r2SCAN run on In-Ga-O in the amorphous phase (In:Ga at. ratio 1:1), Ga atom (bonded to 5 O at 1.86 to 2.08 Å), melt-quench model no. 8, without defects (remark: such values missed their lab check; a learned potential made the glass) finished: ⁷¹Ga quadrupolar coupling constant C_Q = -19.8 MHz, EFG asymmetry parameter η = 0.71
PBE0-D3(BJ)//ωB97X-D3(BJ) run on the gas-phase addition RuOF4 + N2H4 → Ru(NH2NH)(OH)F4 (remark: not checked against measurements; spin-contaminated) finished: ΔH_rxn at 298 K = -213.6 kJ/mol
PW6B95-D3(BJ)//ωB97X-D3(BJ) run on gas-phase product complex Hf(N(CH₃)₂)3(HCOO)·HN(CH₃)₂ from the protonolysis Hf(N(CH₃)₂)4 + HCOOH, singlet spin state (remark: not checked against measurements) finished: ΔH_298 with respect to the isolated reactants = -184.1 kJ/mol
RPBE-D3//r2SCAN+rVV10 run on SiHMe3 adsorbed on bare In0.5Ga0.5As(110), non-dissociative adsorption, θ = 0.69 nm⁻² (remark: the same calculation in r2SCAN+rVV10 missed its lab check; the alloy is an ordered stand-in) finished: adsorption energy, negative when adsorption is favourable = -0.55 eV
RPBE run on W (Im3̄m), ordered alloy with tin at a site fraction x = 1/16 on the tungsten sublattice, W₁₅Sn (Pm-3m), neutral cell, [100] uniaxial tension with lateral and shear stresses relaxed (remark: not checked against measurements; earlier instabilities weren't tested) finished: tensile σ_ideal (first true-stress peak) = 20.7 GPa, engineering strain corresponding to the ideal tensile strength = 15 %, ideal tensile strength change (σ_alloy − σ_host)/σ_host = -24.5 %
PBEsol ΔSCF on r2SCAN geometries run on alpha-Al₂O₃ (R3̄c), C-Y pair (C_Al–Y_Al), charge +1, atom: C with 3 O at 1.30 Å and 1 Y at 3.12 Å, part of the defect (remark: such values missed their lab check; less sure, as charge may have moved towards the hole) finished: ΔEB(C 1s) relative to C_Al (q = +1) = 0.04 eV
HSE06 run on interstitial H near the interface of amorphous HfO2 on amorphous Al2O3, 1.1 Å into the amorphous Al2O3 from interface 1, bonded to 1 O at charge +1, bonded to 1 Al + 1 Hf at charge -1 (remark: one site in one model; its depth differs with its charge; this method missed its lab check) finished: ε(+1/-1) − E_VBM, a-HfO₂ = 3.78 eV, (+1/-1) charge transition level below the CBM of amorphous HfO₂ = 1.77 eV, ε(+1/-1) − E_VBM, a-Al₂O₃ = 3.89 eV, (+1/-1) charge transition level below the CBM of amorphous Al₂O₃ = 1.55 eV
DD-PBE0 on HSE06 geometries run on monoclinic HfO₂, Nb-Sc pair (Nb_Hf–Sc_Hf), charge -1, spin 1/2, about C1 symmetry, nucleus: Sc with 7 O at 2.06 to 2.31 Å, part of the defect, 3.85 Å from the atom with the most spin (remark: transition-metal guests' couplings missed their lab check) finished: a_iso(⁴⁵Sc) = 3.76 MHz, axial ⁴⁵Sc HFC parameter b (A∥ = A_iso + 2b) = 0.76 MHz